DFT results

SCAN+rVV10 gives the (001) surface plane of Sc₂N (#141) (thickness t = 9.5 Å) an E_vac − EF of 2.90 eV. r2SCAN predicts that In₄Cu₃Mn (#139) (remark: doubtful: the cell and its end members may not have kept one structure) has a mixing energy relative to MnIn and CuIn in the P4/mmm structure of -16.55 meV per atom. PBEsol predicts that Ag6TeO6 (R-3) has an atomic volume of 14.1 Å^3/atom. HSE12s gives a (010) film of Ni₅Si (about 11 Å thick, with copper in place of the outermost nickel) an E_vac − EF of 4.15 eV. LDA predicts that a neutral vanadium monovacancy in Ga₃Zn₃V (#166) (periodic cell with 28 atoms) has a D(E) averaged from about 0.4 eV below to about 0.4 eV above EF of 0.379 states/eV per atom. HSE06 gives the (110) surface plane of Ga₄PtY (#63) (thickness t = 8.1 Å) a calculated E_gap of 0.00 eV. PBEsol gives a neutral W monovacancy (next to 4 Ta and 4 W) in W₃Ta₂ (#166) (periodic cell with 35 atoms) a D(E) averaged from about 0.4 eV below to about 0.4 eV above EF of 0.575 states/eV per atom. HSE06 predicts that the (010) surface plane of Mo₆W₃Nb (#11) (thickness t = 4.4 Å) has a calculated E_gap of 0.00 eV.